Simulation summary

## L10 PdPt(101), 6.7 Å film
DFT-LDA results
remark: doubtful: it includes the strain energy of another functional's geometry
surface energy per unit area: 2.19 J m⁻²

## In2NP(11-20) (P3m1), 5.8 Å film
PET-OMAD-S (machine-learned potential) results
surface energy per unit area: 0.65 J m⁻²